First-principles data

crystal	symmetry	system	theory	result
tetragonal AlBCu2Se4	I-4	B_Al	DD-RSH-CAM	charge-state transition level (0/−2) referenced to the VBM 3.04 eV; charge-state transition level (0/−2) under the CBM 0.05 eV
BaGeTeO6	P312	interstitial H, in the growth that favours it most	r²SCAN with HSE06 band edges	midgap formation energy 0.44 eV
powellite (CaMoO4)	-	(101) face, outermost layer O, subsurface O, Mo and O, from the bulk band edges	HSE06 hybrid DFT	CBM depth below vacuum 5.24 eV
tetragonal O4SiZr	I4_1/amd	H_i-V_O associate	HSE06 hybrid DFT	charge-state transition level (−1/−2) referenced to the VBM 5.56 eV; charge-state transition level (−1/−2) under the CBM 0.89 eV; charge-state transition level (−2/−3) referenced to the VBM 6.16 eV; charge-state transition level (−2/−3) under the CBM 0.30 eV